compound; symmetry; case; experiment; theory; remark; Curie-Weiss temperature from HSE06 energy mapping [K]
Ca5Fe6O14; Cm; transition: Néel; -; HSE06 fit to orders; -; -781
hexagonal MnSc₂In₂Al₃O₁₂; P6̄m2, hexagonal; transition: Néel; -; HSE06 fit to orders; -; -889
Mn7Ti4O18; P3; transition: either; -; HSE06 fit to orders; -; -506
orthorhombic Fe₃V₂O₈; Cmc2₁, orthorhombic; transition: Curie; -; HSE06 fit to orders; -; -465
trigonal MnFeSc₂O₆; P31m, trigonal; transition: either; -; HSE06 fit to orders; -; -781
tetragonal FeO; P4₂/mmc, tetragonal; transition: Néel; FeO (Fm-3m): Curie-Weiss temperature = -570 K (fcc magnetic ion lattice); HSE06 fit to orders; -; -405
CsVS2; I4122; transition: Curie; -; HSE06 fit to orders; -; -176
monoclinic Fe₃Mo₂F₁₅; C2/m, monoclinic; transition: Néel; -; HSE06 fit to orders; -; -405
Cu5O4; P2/m; transition: Néel; -; HSE06 fit to orders; -; -92
cubic CaCu₃Ni₂W₂O₁₂; Pn3̄, cubic; transition: Néel; -; HSE06 fit to orders; from a doubtful fit; 6
rhombohedral CdFe₄V₂O₁₂; R3m, rhombohedral; transition: Curie; -; HSE06 fit to orders; -; -1211
hexagonal Cu₅FeSc₆O₁₃; P6̄m2, hexagonal; transition: Néel; -; HSE06 fit to orders; -; -1403
hexagonal MnRh₂O₅H; P6̄m2, hexagonal; transition: Néel; -; HSE06 fit to orders; -; -1418
VB2O4; P21; transition: Néel; -; HSE06 fit to orders; -; -83
hexagonal YMn₃O₅; P6₃/mmc, hexagonal; transition: Néel; -; HSE06 fit to orders; -; -384
trigonal FeGaN₂; P3m1, trigonal; transition: Néel; -; HSE06 fit to orders; -; -2681
Fe6Ta4O19; P-31m; transition: Néel; -; HSE06 fit to orders; -; -1285
trigonal Sr₃Ti₂ReO₉; P3̄m1, trigonal; transition: Néel; -; HSE06 fit to orders; -; -581
orthorhombic Fe₂AlIrO₆; Pnnm, orthorhombic; transition: Néel; -; HSE06 fit to orders; -; -1750
Mg2VO3; Cm; transition: Néel; -; HSE06 fit to orders; -; -1021
trigonal SrFe₈In₄V₂O₂₄; P3̄m1, trigonal; transition: either; -; HSE06 fit to orders; -; -1011
NiFe2O4; C2/m; transition: either; -; HSE06 fit to orders; -; -893
Cu2FeAlO4; R-3m; transition: Néel; -; HSE06 fit to orders; -; 100
hexagonal CuFeSc₂O₅; P6̄m2, hexagonal; transition: Néel; -; HSE06 fit to orders; -; -1285